DFT results

[v2-sregTM] Al12Si in Im-3, (001) surface, 11.4 Å film: near-Fermi-level density of states (DOS, window half-width ≈ 0.2 eV) = 0.408 states/eV per atom